Simulation summary

monoclinic ordered ZnSb1.5As0.5 (space group P21/c, monoclinic), temperature: 600, bands: hse06, carriers: holes, doping: 19 by perturbation theory (r2SCAN) => electronic relative permittivity ε_el provided to AMSET 14.2
BaSb2 (space group I4/mmm) by DFT-r2SCAN => enthalpy of formation -0.8 eV/atom
AgZnSbTe4 (space group I-4) by DFT-r2SCAN => enthalpy of formation -0.1 eV/atom
monoclinic YCa2C6 (space group C2/m, monoclinic) by DFT-r2SCAN => transparency bandwidth above the lowest plasmon energy 1.27 eV, hyperbolic bandwidth 0.00 eV, chroma 42, L* 28, a* (redness/greenness) 42, CIELAB b* 1
orthorhombic Ni2TcMoTa2B4 (space group Pmm2, orthorhombic), (121) slab, spin-unpolarized by DFT-r2SCAN => surface energy 3.2 J/m^2
Rb3CuO2F2 (space group Cmcm) by DFT-HSE06 => calculated direct band gap 3.41 eV, bandgap calculated with spin–orbit coupling (SOC) 3.15 eV
Mg3MoO6 (space group R3) by strained cells' stresses (r2SCAN) => P-wave modulus M as provided to AMSET 256 GPa
tetragonal Nb2CrO6 (space group P42/mnm, tetragonal) by DFT-r2SCAN => average volume per atom 11 Å3/atom
tetragonal WBaO4 (space group I41/amd, tetragonal) by DFT-HSE06 => calculated band-gap energy 6.1 eV
triclinic MoZr4 (space group P-1, triclinic) by DFT-r2SCAN => magnetic moment per atom 0.0 μ_B/atom
MgCo2O4 (space group Pnma), (100) surface, no spin by DFT-r2SCAN => ionization potential 4.5 eV
monoclinic MnMgNa2F6 (space group P21/c, monoclinic) by r2SCAN+U => K_0 72 GPa
tetragonal Ti3N5 (space group P4/mmm, tetragonal) by DFT-r2SCAN => maximum zone-center phonon frequency without the nonanalytic correction 2090 1/cm, minimum optical vibrational frequency 160 1/cm, RMS phonon frequency 565 1/cm
rhombohedral Ag3BO3 (space group R-3c, rhombohedral) by DFT-HSE06 => magnetic moment per atom 0.0 μ_B/atom
defect chalcopyrite Ga2HgSe4, (100) slab by r2SCAN+rVV10 => surface energy 0.6 J/m^2
tetragonal ThAsS (space group P4/nmm, tetragonal) by r2SCAN+rVV10 => enthalpy of formation -1.8 eV/atom